Calculated properties

1. wurtzite-type Al₀.₆₇Sc₀.₃₃N(0001) capacitor with Ti-terminated TiN(111) electrodes at zero bias, 8 cation planes thick, ordered alloy with zigzag chains of the rarer cation, at +1% biaxial strain, rock-salt TiN strained to fit the film, abrupt single-domain model, at the interface that the polarization points toward: r2SCAN+rVV10 (remark: not checked against measurements) distance from the film's outermost cations to the electrode's first plane 2.59 Å, buckling of the electrode's first plane 0.21 Å, Bader charge of the nearer half of the electrode 0.20 e/nm², mean Bader charge of the film's outermost N -2.23 e, greatest height of the film's N beyond its outermost cations -0.49 Å
2. ferroelectric o-phase (Pca21) Hf₀.₅Zr₀.₅O₂ (001) layer between two grounded W (110) contacts, 8 cation planes thick, ordered alloy, bcc W strained to fit the film, abrupt single-domain model, polarization counted from cubic fluorite, with 1 O added for each outermost cation at its top interface, polarized toward the top interface, at the interface that the polarization points toward: r2SCAN+rVV10 (remark: not checked against measurements) distance from the film's outermost cations to the electrode's first plane 2.75 Å, buckling of the electrode's first plane 0.51 Å, Bader charge of the nearer half of the electrode 7.24 e/nm², mean Bader charge of the film's outermost O -1.24 e, greatest height of the film's O beyond its outermost cations 1.35 Å
3. polar tetragonal (P4mm) KNbO₃(001) slab between the (001) faces of two short-circuited palladium electrodes, 17 cation planes thick, ending in KO, fcc Pd strained to fit the film, abrupt single-domain model, at the interface that the polarization points toward: r2SCAN+rVV10 (remark: not checked against measurements) distance from the film's outermost cations to the electrode's first plane 2.54 Å, buckling of the electrode's first plane 0.41 Å, Bader charge of the nearer half of the electrode 0.58 e/nm², mean Bader charge of the film's outermost O -1.13 e, greatest height of the film's O beyond its outermost cations 0.15 Å
4. wurtzite-type AlN(0001) capacitor with Ti-terminated TiN(111) electrodes at zero bias, 12 cation planes thick, rock-salt TiN strained to fit the film, abrupt single-domain model, at the interface that the polarization points away from: r2SCAN+rVV10 (remark: not checked against measurements) distance from the film's outermost cations to the electrode's first plane 2.62 Å, buckling of the electrode's first plane 0.00 Å, Bader charge of the nearer half of the electrode 5.34 e/nm², mean Bader charge of the film's outermost N -2.28 e, greatest height of the film's N beyond its outermost cations 0.58 Å